Calculated properties

NiScGa2S5 (#160); r²SCAN+rVV10; bulk modulus 47 GPa
Si3BP5 (C222); r²SCAN+rVV10; density 2.71 g/cm³; energy above competing phases 105 meV/atom; cohesive energy 4.41 eV/atom; states at Fermi level 0.01 per eV per atom
Ge2ON2 (#12); DFT-HSE06; calculated least direct gap 2.58 eV; calculated band gap with spin-orbit coupling 2.39 eV
Al2Ge2O7 (#10); DFT-HSE06; bulk modulus in HSE06 215 GPa; shear modulus in HSE06 117 GPa; Young's modulus in HSE06 298 GPa